First-principles data

* Mn (Fm3̄m, no. 225): DFT (LDA) C44 197.3 GPa, Poisson's ratio (Hill) 0.306, isotropic aggregate VP 7.646 km s⁻¹, shear sound speed (polycrystalline) 4.039 km s⁻¹, elastic Debye temperature θD 621.9 K [experimental value: Mn (A12, I-43m): Poisson's ratio = 0.236, transverse speed of sound = 3280 m/s, or 3.28 km/s; Mn (I-43m): Debye temperature = 410 K (low-temperature value); Mn (α, I-43m): longitudinal speed of sound = 5560 m/s (293 K)]
* Mg₂Sr₂Li₂O₅ (P3̄m1, no. 164): MACE-MPA-0 (machine-learned potential) C44 75.08 GPa
* δ-TiN: DFT (LDA) C44 175.5 GPa, Poisson's ratio (Hill) 0.226, isotropic aggregate VP 10.32 km s⁻¹, shear sound speed (polycrystalline) 6.138 km s⁻¹, elastic Debye temperature θD 967.0 K [experimental value: C44 = 163 GPa (cubic), Poisson's ratio = 0.19 (cubic), longitudinal speed of sound = 9.4 km/s (Brillouin scattering), transverse speed of sound = 5.72 km/s (Brillouin scattering), Debye temperature = 636 K (B1, calorimetric, computed per mole of metal atoms, not per mole of all atoms, low-temperature specific heat)]
* CdBe3S3Se (P3m1): PET-MAD-S 1.6+D3(BJ) (machine-learned potential) C44 32.74 GPa, Poisson's ratio (Hill) 0.276, isotropic aggregate VP 5.972 km s⁻¹, shear sound speed (polycrystalline) 3.320 km s⁻¹, elastic Debye temperature θD 425.9 K
* ZrSiS (P4/nmm, no. 129): DFT-PBEsol C44 88.75 GPa, Poisson's ratio (Hill) 0.225, isotropic aggregate VP 7.279 km s⁻¹, shear sound speed (polycrystalline) 4.334 km s⁻¹, elastic Debye temperature θD 560.4 K
* ZnHgC₂O₆ (R3̄, no. 148): MACE-MPA-0 (machine-learned potential) C44 14.66 GPa, Poisson's ratio (Hill) 0.390, isotropic aggregate VP 4.807 km s⁻¹, shear sound speed (polycrystalline) 2.041 km s⁻¹, elastic Debye temperature θD 306.6 K
* BAl₃AsSb₃ (R3m, no. 160): SevenNet-l3i5 (machine-learned potential) C44 22.82 GPa, Poisson's ratio (Hill) 0.313, empirically estimated Vickers hardness 3.832 GPa, isotropic aggregate VP 4.654 km s⁻¹, shear sound speed (polycrystalline) 2.429 km s⁻¹, elastic Debye temperature θD 274.3 K
* NaSnSb (P63mc): DFT-PBEsol C44 13.61 GPa, Poisson's ratio (Hill) 0.278, isotropic aggregate VP 2.940 km s⁻¹, shear sound speed (polycrystalline) 1.631 km s⁻¹, elastic Debye temperature θD 172.2 K
* Hg₂SeS (P4̄m2, no. 115), in the unit cell of Cd₂SeS: DFT-PBEsol C44 15.50 GPa, Poisson's ratio (Hill) 0.411, isotropic aggregate VP 3.138 km s⁻¹, shear sound speed (polycrystalline) 1.220 km s⁻¹, elastic Debye temperature θD 138.2 K
* SnPb₂Se₃ (P3̄m1, no. 164): DFT-PBE C44 41.20 GPa, Poisson's ratio (Hill) 0.252, isotropic aggregate VP 3.410 km s⁻¹, shear sound speed (polycrystalline) 1.963 km s⁻¹, elastic Debye temperature θD 210.5 K
* hexagonal-diamond Ge: MACE-MPA-0 (machine-learned potential) C44 41.48 GPa, Poisson's ratio (Hill) 0.246, empirically estimated Vickers hardness 7.097 GPa, isotropic aggregate VP 5.221 km s⁻¹, shear sound speed (polycrystalline) 3.031 km s⁻¹, elastic Debye temperature θD 349.2 K [experimental value: Ge (Fd-3m): Poisson's ratio = 0.28, microindentation hardness = 7.644 GPa, longitudinal speed of sound = 5.41 km/s, transverse speed of sound = 3.1 km/s (293 K); Ge (phase not stated): Debye temperature = 367 K (100 K, calorimetric)]
* AlInScN₃ (P3m1, no. 156): PET-OMAD-S (machine-learned potential) C44 103.3 GPa, Poisson's ratio (Hill) 0.260, isotropic aggregate VP 7.890 km s⁻¹, shear sound speed (polycrystalline) 4.494 km s⁻¹, elastic Debye temperature θD 675.7 K
* AlIr₂Ti (P4/mmm, no. 123), in the unit cell of TiCo₂Al: DFT-PBE C44 202.0 GPa
* CrTi₄N₃ (P6₃/mmc, no. 194): PET-OMat-S (machine-learned potential) C44 74.90 GPa, Poisson's ratio (Hill) 0.300, isotropic aggregate VP 7.957 km s⁻¹, shear sound speed (polycrystalline) 4.253 km s⁻¹, elastic Debye temperature θD 633.4 K
* Cu3Au-type Pt₃Ti, in the unit cell of VPt₃: DFT (LDA) C44 179.7 GPa, Poisson's ratio (Hill) 0.306, isotropic aggregate VP 5.241 km s⁻¹, shear sound speed (polycrystalline) 2.772 km s⁻¹, elastic Debye temperature θD 381.1 K
* Ba3Cu3SiGe2 (R32): SevenNet-0 (machine-learned potential) C44 16.76 GPa, Poisson's ratio (Hill) 0.323, isotropic aggregate VP 3.431 km s⁻¹, shear sound speed (polycrystalline) 1.754 km s⁻¹, elastic Debye temperature θD 196.0 K
* Al2InGaO6 (P-3m1): MACE-MPA-0 (machine-learned potential) C44 118.6 GPa, Poisson's ratio (Hill) 0.295, isotropic aggregate VP 7.626 km s⁻¹, shear sound speed (polycrystalline) 4.114 km s⁻¹, elastic Debye temperature θD 623.7 K
* MoNbN₂ (P3̄m1, no. 164): PET-MAD-S 1.6 (machine-learned potential) C44 149.7 GPa
* Pt₃Co₃Fe₂ (P4̄m2, no. 115): PET-OMat-S (machine-learned potential) C44 147.4 GPa, Poisson's ratio (Hill) 0.103, isotropic aggregate VP 4.071 km s⁻¹, shear sound speed (polycrystalline) 2.707 km s⁻¹, elastic Debye temperature θD 378.2 K
* Ti (Fm-3m): DFT-PBEsol C44 59.84 GPa, Poisson's ratio (Hill) 0.355, isotropic aggregate VP 5.908 km s⁻¹, shear sound speed (polycrystalline) 2.801 km s⁻¹, elastic Debye temperature θD 367.5 K [experimental value: Ti (P63/mmc): Poisson's ratio = 0.34 (>99% pure), longitudinal speed of sound = 6100 m/s (298 K), transverse speed of sound = 3.12 km/s; Ti (phase not stated): Debye temperature = 420 K (calorimetric, from low-temperature heat capacity)]
* Al2PN (P-4m2), on the lattice of Ga2PN: MACE-MPA-0 (machine-learned potential) C44 73.43 GPa
* TiHf₂Se₆ (P3̄m1, no. 164), in the unit cell of Hf₂ZrSe₆: PBE+D3(BJ) C44 11.66 GPa
* In₂SeS (P6̄m2, no. 187): PET-OMAD-S+D3(BJ) (machine-learned potential) C44 13.36 GPa, Poisson's ratio (Hill) 0.294
* ScNaF₄ (R3̄m, no. 166): SevenNet-0 (machine-learned potential) C44 33.43 GPa, Poisson's ratio (Hill) 0.300, isotropic aggregate VP 5.593 km s⁻¹, shear sound speed (polycrystalline) 2.988 km s⁻¹, elastic Debye temperature θD 425.9 K
* AlGaN₂ (P3m1, no. 156), in the unit cell of InAlN₂: SevenNet-l3i5 (machine-learned potential) C44 81.36 GPa, Poisson's ratio (Hill) 0.146, isotropic aggregate VP 7.475 km s⁻¹, shear sound speed (polycrystalline) 4.813 km s⁻¹, elastic Debye temperature θD 664.1 K
* Sb₂STe₂ (P3m1, no. 156): PET-MAD-S 1.6+D3(BJ) (machine-learned potential) C44 21.48 GPa, Poisson's ratio (Hill) 0.252
* CdAs₂O₆ (P3̄1m, no. 162), in the unit cell of MnAs₂O₆: PET-OMat-S (machine-learned potential) C44 54.07 GPa, Poisson's ratio (Hill) 0.309, isotropic aggregate VP 6.632 km s⁻¹, shear sound speed (polycrystalline) 3.489 km s⁻¹, elastic Debye temperature θD 522.6 K
* PdNi₃ (R3̄m, no. 166): MACE-MPA-0 (machine-learned potential) C44 79.53 GPa, Poisson's ratio (Hill) 0.312, isotropic aggregate VP 5.737 km s⁻¹, shear sound speed (polycrystalline) 2.999 km s⁻¹, elastic Debye temperature θD 433.6 K
* Hf₂N₂Se (P3̄m1, no. 164): SevenNet-0 (machine-learned potential) C44 49.73 GPa, Poisson's ratio (Hill) 0.354, isotropic aggregate VP 4.803 km s⁻¹, shear sound speed (polycrystalline) 2.282 km s⁻¹, elastic Debye temperature θD 309.4 K
* PtSe (Fm-3m): WC C44 10.47 GPa, Poisson's ratio (Hill) 0.400
* SnSi₄C₅ (P3m1, no. 156): PET-OMat-S (machine-learned potential) C44 135.9 GPa
* Pt (Fm3̄m, no. 225): DFT-PBEsol C44 76.83 GPa [experimental value: C44 = 76.5 GPa (fcc)]